When a pair made of phosphorus replacing silicon and hafnium replacing silicon (P(Si)–Hf(Si)) in α-quartz silicon(IV) oxide (charge 0, spin 1/2, about C1 symmetry, nucleus: Hf with 5 O at 1.91 to 2.82 Å, part of the defect, 3.17 Å from the atom with the most spin) is calculated with HSE06 (remark: this charge is never the stable one), the net spin on the atom (in its Voronoi cell) is 0.002 electrons and the net d spin on the atom (in its PAW sphere) is 0.001 electrons.
We ran HSE06 on P_Si–H near the interface of HfO2/SiO2 on Si0.75Ge0.25(001) biaxially strained to Si (7.3 Å into the Si0.75Ge0.25 from interface 1, the upper (001) face of Si0.75Ge0.25 against SiO2) (remark: one site in one model; the passivant doesn't stay bonded at the defect; its depth differs with its charge; this method missed its lab check) and found that its transition level above valence band of Si0.75Ge0.25 (+2/0) is 0.09 eV.
We ran DD-PBE0 on HSE06 geometries on a pair made of silicon replacing hafnium and magnesium replacing hafnium (Si(Hf)–Mg(Hf)) in monoclinic hafnium(IV) oxide (charge -1, spin 1/2, about C1 symmetry, nucleus: Mg with 6 O at 2.06 to 2.30 Å, part of the defect, 3.1 Å from the atom with the most spin) (remark: this charge is never the stable one; the isotropic part lacks core polarization) and found that its isotropic ²⁵Mg hyperfine coupling a is 0.08 MHz and its axial ²⁵Mg hyperfine coupling b (A∥ = a + 2b) is -0.12 MHz.
When the pre-reaction complex of the gas-phase ligand exchange MoF5 + SiH3N(CH3)2 → Mo(N(CH3)2)F4 + SiH3F (doublet) is calculated with ωB97X-D3(BJ), the entropy at 298 K and 1 bar relative to the separated reactants is -200.7 J/(mol K), the total Hirshfeld charge on the first reactant's atoms is -0.22 e and the net spin population on the first reactant's atoms is 0.98.
When the gas-phase adduct of Ta(CH3O)2Br3 with CH3OH preceding protonolysis to Ta(CH3O)3Br2 and HBr (singlet) is calculated with r2SCAN-D4//ωB97X-D3(BJ) (remark: not checked against measurements), the enthalpy at 298 K relative to the separated reactants is -76.5 kJ/mol.
When a free-standing wire, 0.84 nm across and running along [001], of rhodium monosilicide (RhSi) in Pnma (26 atoms per repeat, as Rh13Si13) is calculated with r²SCAN (remark: this method missed its lab check on elements' work functions; partly reconstructed from the ideal cut), the work function is 4.67 eV.
We ran HSE06 ΔSCF on r2SCAN geometries on a Ga atom (with a share of the trapped electrons; neighbours O at 1.92, 1.92 and 1.92 Å; H at 1.83 Å; nearest metal Ga at 2.45 Å; 1.28 Å from the defect) at an O vacancy holding one H (charge -1; as H on metal; the missing O was bonded to 1 In and 2 Ga; nearest metals Ga at 1.3 Å, Ga at 1.8 Å, In at 2.4 Å, Ga at 3.1 Å and Ga at 3.6 Å) in a-In-Ga-O (cation ratio In:Ga = 1:5) (remark: not checked against measurements; a learned potential made the glass; the structure isn't a minimum in HSE06; it may ionize in a larger cell; metals trap two of the electrons, and in HSE06 such forms are almost never as stable as charge +1; without the cell's charged background, about 0.2 eV higher per unit of positive charge) and found that its core-level Ga 2p binding-energy shift (relative to its element's mean in the defect-free film) is -1.44 eV.
When an O vacancy near the interface of amorphous Al2O3 on ZnO(11-20) (4.2 Å into the amorphous Al2O3 from interface 2, at a site bonded to 3 Al) is calculated with TASK (remark: one site in one model; one charge is only metastable; not converged with the cell's size; a lower structure may be missing; the same calculation in HSE06 missed its lab check), the transition level above valence band of ZnO (+2/+1) is 4.40 eV and the transition level above valence band of ZnO (+2/0) is 3.21 eV.
When the reaction Ru(acac)2(CO)2* → Ru(CH3C(O)CHC(CH2)O)(acac)(CO)2* + H* on Ru(10-15) precovered with 4.1 CH3 per nm² (1.69 nm² cell, acac: acetylacetonate) is calculated with harmonic transition-state theory on rev-vdW-DF2 (remark: this method missed its lab check on clean surfaces' barriers; may be too fast, as any rise to the separated fragments isn't counted), the log10 of the forward rate constant in s⁻¹ (200 °C) is 5.4, the log10 of the forward rate constant in s⁻¹ (300 °C) is 6.6 and the log10 of the forward rate constant in s⁻¹ (400 °C) is 7.4.
When adsorbed F2 on rutile TiO2(110) after fluorination to 5.2 terminal plus 5.2 bridging F per nm² (coverage 0.87 per nm², intact) is calculated with r2SCAN+rVV10 (remark: the surface is metastable, as it has a lower form; at best metastable, as a reacted form is lower in r2SCAN+rVV10), the net Bader charge on the adsorbate is 0.00 e and the vacuum level shift on adsorption is -0.02 eV.
When a pair made of a missing gallium atom and sulfur replacing nitrogen (v(Ga)–S(N)) in hexagonal gallium mononitride (charge +1, spin 3/2, about C3v symmetry, nucleus: Ga with 4 N at 1.94 to 1.98 Å, 4.95 Å from the atom with the most spin) is calculated with PBEsol on HSE06 geometries (remark: the ground state is unsure; the isotropic part lacks core polarization), the isotropic ⁶⁹Ga hyperfine coupling a is -3.06 MHz and the axial ⁶⁹Ga hyperfine coupling b (A∥ = a + 2b) is 0.11 MHz.
We ran optB88-vdW//rev-vdW-DF2 on MoO2I2 on the (321) surface of molybdenum precovered with 16.2 boron atoms per nm² (1.11 nm² cell) (remark: the same calculation in rev-vdW-DF2 missed its lab check on clean surfaces; it may split as it lands; the search may have missed a lower arrangement of the layer; the clean surface was searched harder than the layer) and found that its change in adsorption energy from the clean surface (positive if weaker) is 3.26 eV.
We ran rev-vdW-DF2//r2SCAN+rVV10 on the etch step *In + *OH + HF(g) + NH3(g) → *In-F + H2O(g) + NH3(g) (HF turning OH into H2O, with NH3 as the proton's relay) on hydroxylated bixbyite In2O3(111), with 3.4 bridging OH per nm² (1.78 nm² cell) (remark: not checked against measurements; a better way to the gas may need less; a higher saddle may lie on the way; includes a rearrangement after desorption; the barrier may be largely the molecule's release from another site; the saddle covers only a later part of the step) and found that its overall barrier (largest rise from any state to a later one, desorption included) is 1.91 eV.
When a Si atom (bonded to 1 O at 1.60 Å and 2 Si at 2.28 Å; 0.0 Å from the defect's centre; 1.7 Å into the Si from the interface) at a Si dangling bond (backed by two Si and one O) (charge +1; 1.7 Å into the Si from the interface) in a stack of SiO2/Si(001) is calculated with HSE06 (remark: one small model of the interface), the intrinsic-atomic-orbital (IAO) charge of Si (ground state) is 0.84 e.
When Sb solute at the fcc Cu Σ5 (001) twist grain boundary (substituting on the most open Cu site, one solute atom per 0.64 nm²) is calculated with r²SCAN (remark: this method missed its lab check), the segregation energy from a substitutional site in bulk Cu (negative if bound) is -0.72 eV.
We ran r2SCAN+rVV10 on SiH2(NEt2)2 adsorbed on fluorinated rutile SnO2(110), with 4.7 terminal F and 4.7 bridging F per nm² (coverage 0.58 per nm², intact) (remark: the gap nearly closes, so it's sensitive to the cell and method; at best metastable, as a reacted form is lower in r2SCAN+rVV10) and found that its nonlocal dispersion term of the adsorption energy is -0.56 eV.
We ran r²SCAN on the near-interface V_Ga-3H complex at Al2SiO5 on GaN(0001) (3.5 Å into the GaN from interface 1, the Ga face, (0001), of GaN against Al2SiO5) (remark: one site in one model; includes a wider rearrangement of the stack; an unsure charge correction; its depth differs with its charge; the same calculation in HSE06 missed its lab check) and found that its transition level above valence band of GaN (+6/+5) is 0.30 eV and its transition level above valence band of GaN (+5/0) is 0.34 eV.
When Ni interstitial in a-HfSiO4 (charge -1, Fermi level at mid-gap, mean over cells' lowest sites) is calculated with r²SCAN (remark: not checked against measurements; a learned potential made the glass), the solution energy (against bulk Ni) is 3.59 eV and the solution energy (against a free Ni atom) is -1.00 eV.
When an extra O atom in amorphous W2N (in one cell, at the most stable site, with nearby atoms W 2.03, W 2.03, W 2.10, W 2.35 Å away, without zero-point energy) is calculated with r²SCAN (remark: not checked against measurements; a cell of the glass isn't fully settled; a most stable site has a host atom moved to another place, and a lower one may have been missed; a learned potential made the glass), the solution energy at the most stable site (per atom, from triplet O2 gas) is -2.99 eV.
When a Ga atom (bonded to 1 H at 1.69 Å and 3 O at 1.79 to 1.85 Å; bonded to the added H; 1.0 Å into the amorphous In3GaZn2O8 from the interface) at an O vacancy with added 2 H (charge +2; 0.4 Å into the amorphous In3GaZn2O8 from the interface) in a stack of amorphous HfO2/amorphous In3GaZn2O8 heterostructure is calculated with PBEsol ΔSCF on HSE06 geometries (remark: atoms' shifts narrowly missed their lab check; one small model of the interface), the core-level Ga 2p binding-energy shift (relative to the same atom without the defect) is 0.85 eV, the initial-state part of the Ga 2p shift (relative to the same atom without the defect) is 1.12 eV and the final-state (screening) part of the Ga 2p shift (relative to the same atom without the defect) is -0.27 eV.
When Ta at the Σ9 (114)[1-10] symmetric tilt boundary in body-centred cubic W (1.17 solute atoms per nm²) is calculated with PBEsol (remark: the same calculation in r2SCAN missed its lab check), the segregation energy from its most stable site in bulk W (negative if bound) (most stable site) is -0.62 eV.
When O on As's site next to a vacancy of As in zinc-blende GaAs in F-43m (net spin 1 μB at charge -1 and 0 μB at charge -2, in a metastable form at charge -1) is calculated with HISS (remark: one charge is never the lowest (negative U); the same atoms are lower as another defect; one vibration describes it poorly; the carrier moves to other atoms on the way, and a lower barrier may exist; such barriers missed their lab check, and real ones can be far lower), the Marcus capture barrier (hole capture at charge -2) is 0.21 eV.
When (0001)-oriented wurtzite Al0.67Sc0.33N between short-circuited titanium-terminated TiN(111) electrodes (8 cation planes thick, ordered alloy with zigzag chains of the rarer cation, rock-salt TiN strained to fit the film, abrupt single-domain model, with Mo in place of the metal of the electrode's first plane at its top interface, polarized toward the top interface) is calculated with RPBE on r2SCAN+rVV10 geometries (remark: not checked against measurements; the electrode is strained by up to 5.6%), the shift of the top interface's electron barrier from the unmodified interface's is -0.10 eV.
We ran DD-r2SCAN on a pair made of hafnium replacing aluminum and carbon replacing nitrogen (Hf(Al)–C(N)) in wurtzite aluminium nitride (in its lowest form at each charge) (remark: not checked against measurements) and found that its transition level above valence band (+1/0) is 1.58 eV, its pressure coefficient of the transition level's height above the valence band (+1/0) is 2 meV/GPa and its pressure coefficient of the transition level's depth below the conduction band (+1/0) is 42 meV/GPa.
We ran harmonic transition-state theory on r2SCAN+rVV10//rev-vdW-DF2 on the elementary step CH* -> C* + H* on the Ir(100) surface (remark: the same calculation in rev-vdW-DF2 missed its lab check on barriers) and found that its log10 of the forward rate constant in s⁻¹ (200 °C) is 3.3, its log10 of the forward rate constant in s⁻¹ (300 °C) is 5.0, its log10 of the forward rate constant in s⁻¹ (400 °C) is 6.3 and its log10 of the backward rate constant in s⁻¹ (300 °C, per site at unit coverages) is 4.1.
When the 12 non-hydroxyl O atoms (those within 4 Å of the defect) at interstitial H (charge -1; as a hydroxyl; nearest metals Ga at 2.4 Å, In at 2.7 Å, Ga at 2.8 Å, Ga at 3.1 Å and Ga at 3.2 Å) in amorphous In-Ga oxide (In:Ga = 1:2) is calculated with r²SCAN (remark: not checked against measurements; a learned potential made the glass; metals trap two of the electrons, and in HSE06 such forms are almost never as stable as charge +1; includes a lasting rearrangement of the glass; without the cell's charged background, about 0.2 eV higher per unit of positive charge), the mean initial-state O 1s binding-energy shift (relative to the same atoms without the defect) is 0.17 eV.
We ran optB88-vdW//rev-vdW-DF2 on cyclo[CH(SiI3)CHCHCHCH]* → cyclo[CH(SiI2)CHCHCHCH]* + I* on the Si-terminated ZrSi2(021) surface (axes c < a < b) (remark: the same calculation in rev-vdW-DF2 missed its lab check) and found that its activation barrier from the adsorbed reactant is 0.58 eV and its energy of the transition state relative to the gas-phase reactant is -1.17 eV.
When Ge on In's site in InAlP2 in P-4m2 is calculated with DD-RSH-CAM (remark: a lower state may be missing; a charge may not be stable; this method missed its lab check), the transition level above valence band (0/-1) is 2.28 eV and the transition level below conduction band (0/-1) is 0.09 eV.
When c-BN:C (F-43m) with C_B on 1.56% of B sites, 1.3×10²¹ cm⁻³ (periodic array of neutral dopants, at the undoped r2SCAN lattice, site symmetry 3m, no spin-orbit coupling) is calculated with HSE06 on r2SCAN geometries (remark: not checked against measurements; one dopant per cell can't show mixed charge states), the number of free carriers per dopant in the host's bands is 0.00.
We ran r2SCAN-D4//ωB97X-D3(BJ) on the gas-phase ligand exchange MoHCp(CO)3 + AlCl3 → MoHCl(CO)3 + AlCpCl2 (remark: not checked against measurements) and found that its reaction enthalpy at 298 K is 171.0 kJ/mol.
We ran RPBE//rev-vdW-DF2 on the reaction Rh(C2H4)2(Cp)* + O* → Rh(cyclo[CCHCHCHCH])(C2H4)2* + OH* on Rh(211) precovered with 7.9 O per nm² (1.78 nm² cell) (remark: the layer rearranges into a higher form than its reference, and a lower one may exist; an adsorbate's ring lies on the surface, and has nearly left its metal; an adsorbed state may be short-lived) and found that its activation barrier from the separately adsorbed reactants is 1.40 eV.
We ran r2SCAN + T-matrix on chlorine replacing arsenic (Cl(As)) in zinc-blende aluminium arsenide (charge +2) (remark: not checked against measurements; the defect's scattering is probably a little low; a charged defect's resonance can depend on the cell's size; rough, as an atom is too loosely held to be harmonic) and found that its lowest resonant phonon-scattering frequency (sharp or broad, from the scattering phase shifts) is 0.21 THz.